Calculated properties

CF<sub>4</sub> on hydroxylated m-HfO<sub>2</sub> (-111) with 2.3 on-top OH, 2.3 bridging OH and 2.3 co-adsorbed H<sub>2</sub>O molecules per nm² (coverage 0.76 × 10¹⁴ cm⁻², molecular state) was studied in ωB97M-V//r2SCAN+rVV10 (remark: not checked against measurements), where its E<sub>ads</sub> (negative for stable adsorption) equals -0.32 eV. Within r2SCAN+rVV10, WCp2H2 adsorbed on α-cristobalite SiO2(101) with 4.9 single silanols per nm² (coverage 0.61 × 10¹⁴ cm⁻², molecular state) (remark: this method missed its lab check) is found to have an E<sub>ads</sub> (negative for stable adsorption) of -1.10 eV. Within r2SCAN+rVV10, EtOH adsorbed on bare Si(100), with buckled dimers (p(2×2)) (coverage 0.85 × 10¹⁴ cm⁻², molecular state) (remark: this method missed its lab check) is found to have an E<sub>ads</sub> (negative for stable adsorption) of -1.32 eV. AlHF2 adsorbed on W(110) was studied in optB88-vdW//rev-vdW-DF2 (remark: the same calculation in rev-vdW-DF2 missed its lab check), where its adsorption energy (negative values indicate binding) equals -2.44 eV and its formation energy referenced to solid Al and gas-phase HF and H<sub>2</sub> equals -4.94 eV. O<sub>2</sub> adsorbed on a free-standing hexagonal BN monolayer (coverage 0.74 × 10¹⁴ cm⁻², molecular state) was studied in ωB97M-V//r2SCAN+rVV10 (remark: not checked against measurements), where its E<sub>ads</sub> (negative for stable adsorption) equals -0.11 eV. Within rev-vdW-DF2, NMe3 adsorbed on bare Co(0001) (coverage 1.19 × 10¹⁴ cm⁻², molecular state) (remark: the same calculation in r2SCAN+rVV10 missed its lab check) is found to have an E<sub>ads</sub> (negative for stable adsorption) of -1.01 eV. Within RPBE-D3//r2SCAN+rVV10, HF adsorbed on fluorinated anatase TiO2(101), with 5.2 terminal F and 5.2 bridging F per nm² (coverage 0.86 per nm², intact) (remark: not checked against measurements) is found to have an E<sub>ads</sub> (negative for stable adsorption) of -0.18 eV. Within rev-vdW-DF2, Al(C<sub>2</sub>H<sub>5</sub>)I<sub>2</sub> adspecies on the Al termination of CuAl<sub>2</sub>(001) (theta phase) (remark: this method missed its lab check) is found to have an adsorption energy (negative values indicate binding) of -1.99 eV and a ΔE<sub>form</sub> (ref. Al(s), CH<sub>4</sub>(g), HI(g), H<sub>2</sub>(g)) of -2.53 eV.